Computed values

formula	space group	method	remark	top zone-centre optical mode [cm^-1]
Pt₇ZnSi₂ (platinum zinc silicide)	I4/mmm	MACE-MPA-0 (machine-learned potential)	without LO-TO splitting	365
Hf-Sn compound Hf₈Sn	I4/mmm	PET-OMat-S (machine-learned potential)	without LO-TO splitting	141
LaRuIrP₂ (lanthanum ruthenium iridium phosphide)	P4/nmm	PET-OMAD-S (machine-learned potential)	without LO-TO splitting	359
CsScCdCl₆ (cesium scandium cadmium chloride)	P312	DFT (PBEsol)	without LO-TO splitting	308
BaSiTe₃	P-1	MACE-MPA-0+D3(BJ) (machine-learned potential)	without LO-TO splitting	361
Zr-Co-Al-Sn compound Zr₃CoAl₃Sn₂	P-62m	MACE-MPA-0 (machine-learned potential)	without LO-TO splitting	329
Hf-Cr-Rh compound Hf₂CrRh	P4/mmm	MACE-MPA-0 (machine-learned potential)	without LO-TO splitting	220
YCuBC	P4/nmm	DFT (PBEsol)	without LO-TO splitting	1224
Ge₃AsP₂	C2/m	MACE-MPA-0+D3(BJ) (machine-learned potential)	without LO-TO splitting	327
RhPdAs (rhodium palladium arsenide)	P-62m	MACE-MPA-0 (machine-learned potential)	without LO-TO splitting	238
Sr-La-Ga compound SrLaGa₂	P2₁/m	MACE-MPA-0 (machine-learned potential)	without LO-TO splitting	155
Hf₂SnSSe₅	Cm	SevenNet-0+D3(BJ) (machine-learned potential)	without LO-TO splitting	275
Mg-W-Ir compound MgW₄Ir₅	P4/mmm	PET-OMAD-S (machine-learned potential)	without LO-TO splitting	292
Ca-La-Pt compound CaLa₃Pt₂	Pmc2₁	r2SCAN meta-GGA	without LO-TO splitting	178
Bi2InS4I	C2/m	DFT (PBEsol)	without LO-TO splitting	277
ordered InP₀.₅Sb₀.₅	P2₁/m	PET-OMAD-S (machine-learned potential)	without LO-TO splitting	258